Simulation summary

## Ca2Sc3Se6 [C2/m]
SG4 results
calculated band gap: 0.00 eV

## Ti4AlSiC2 (11-20) surface [P-6m2, #187], film thickness 4.5 Å
PBEsol results
calculated band gap: 0.00 eV

## LuCuIn (10-10) surface [P-62m, #189], film thickness 18.9 Å
BEEF-vdW results
calculated band gap: 0.00 eV

## Pt5Ni, (010)-oriented film, roughly 12 Å in thickness, outermost Pt sites occupied by Pd
PBEsol+DMFT results
calculated band gap: 0.00 eV

## CrNi5 [P4/mmm, #123]
HSE12 results
calculated band gap: 0.00 eV

## CdZnS2 (010) surface [Cm, #8], film thickness 5.9 Å
HSE06 results
calculated band gap: 3.03 eV

## Zr2FeIn, (110)-oriented film, thickness t ≈ 9 Å (ordered-cell indices), Al substitution at the outermost In sites
HSE06 results
calculated band gap: 0.00 eV

## Ca2Mg2Cu (11-20) surface [R-3m, #166], film thickness 7.8 Å
HSE06 results
calculated band gap: 0.00 eV

## Pb3Hg3SeTe5 [Cm, #8]
HSE06 results
calculated band gap: 1.04 eV

## Cs2GeCl3Br [Fmm2, #42]
GW (G0W0 from PBE) results
calculated band gap: 2.73 eV

## HfTi2SiO8 [Cmm2, #35]
HSE06 results
calculated band gap: 3.41 eV

## Fr3Bi, (110)-oriented film, with a thickness of about 10 Å
HSE06 results
calculated band gap: 0.00 eV

## K2LiAgSe2 [P-4m2, #115]
HSE06 results
calculated band gap: 2.19 eV

## In6Sn (11-20) surface [R-3, #148], film thickness 14.0 Å
HSE06 results
calculated band gap: 0.00 eV

## Mn2ZnC (10-10) surface [P63/mmc, #194], film thickness 12.2 Å
HSE06 results
calculated band gap: 0.00 eV

## YGe3 (100) surface [Cmcm, #63], film thickness 4.0 Å
HSE06 results
calculated band gap: 0.00 eV

## Ti3AsSe3 (0001) surface [P63/m, #176], film thickness 8.8 Å
PBEsol results
calculated band gap: 0.00 eV

## Ti2NbGe6 [C222, #21]
HSEsol results
calculated band gap: 0.00 eV

## MgWRh2 (110) surface [P4/mmm, #123], film thickness 10.1 Å
HSE06 results
calculated band gap: 0.00 eV

## Ti3GaC (100) surface [P4/mbm, #127], film thickness 11.6 Å
HSE06 results
calculated band gap: 0.00 eV

## AuAlS2 [P2/c], (110) surface, 6.3 Å film
PBEsol results
calculated band gap: 2.27 eV

## Pb2CdSeTe2 (100) surface [C2/m, #12], film thickness 13.0 Å
HISS results
calculated band gap: 1.58 eV

## MgCd3HgTe5 (010) surface [Cm, #8], film thickness 9.2 Å
HSE06 results
calculated band gap: 2.16 eV

## BaSrSbCl [R3m, #160]
HSE06 results
calculated band gap: 1.65 eV